Simulation summary

| formula | symmetry | lab value | method | result |
|---|---|---|---|---|
| alpha-lithium orthoborate | - | - | r²SCAN | calculated density 2.15 g/cm³; E_hull (compound itself excluded from the hull) 61 meV/atom; cohesive energy 5.14 eV per atom |
| barium iron tantalate (Ba2FeTaO6) | Cmmm, No. 65 | - | r2SCAN+U | calculated density 7.49 g/cm³; E_hull (compound itself excluded from the hull) 10 meV/atom |
| manganic hydroxide (Mn(OH)3) | P3, No. 143 | - | r2SCAN+rVV10 | calculated density 3.42 g/cm³; E_hull (compound itself excluded from the hull) 28 meV/atom; cohesive energy 4.15 eV per atom; density of states at the Fermi level 0.02 per eV per atom |
| TaNS | P63mc, No. 186 | - | r2SCAN+rVV10 | calculated density 7.78 g/cm³; cohesive energy 6.54 eV per atom |
| WF3 | Pnma | - | r2SCAN+U+rVV10 | calculated density 7.09 g/cm³; E_hull (compound itself excluded from the hull) 10 meV/atom |
| BaRuOsO6 | P312, No. 149 | - | r²SCAN | calculated density 6.42 g/cm³; E_hull (compound itself excluded from the hull) 2 meV/atom; cohesive energy 5.40 eV per atom |
| K2PtP2 | Cmcm, No. 63 | - | r²SCAN | calculated density 4.30 g/cm³; E_hull (compound itself excluded from the hull) 247 meV/atom; cohesive energy 3.26 eV per atom; density of states at the Fermi level 0.30 per eV per atom |
| LiLu3Au2In3 | P-62m, No. 189 | - | r²SCAN | calculated density 11.00 g/cm³; E_hull (compound itself excluded from the hull) -23 meV/atom; cohesive energy 3.88 eV per atom; density of states at the Fermi level 0.36 per eV per atom |
| Ce2AlB9 | Cmmm, No. 65 | - | r²SCAN | calculated density 4.80 g/cm³; E_hull (compound itself excluded from the hull) 32 meV/atom; cohesive energy 6.16 eV per atom; density of states at the Fermi level 0.31 per eV per atom |
| K2AgV2F14 | P21, No. 4 | - | r2SCAN+U+rVV10 | calculated density 3.39 g/cm³ |
| bismuth telluride iodide (BiTeI) | Pnma, No. 62 | BiTeI (P3m1): density 6.91 g/cm³ (experimental density) | vdW-DF3-opt2 | calculated density 7.03 g/cm³; E_hull (compound itself excluded from the hull) 34 meV/atom |
| RbAl2AsO6 | P-31m | - | r2SCAN+rVV10 | calculated density 3.69 g/cm³; E_hull (compound itself excluded from the hull) 73 meV/atom; cohesive energy 5.34 eV per atom |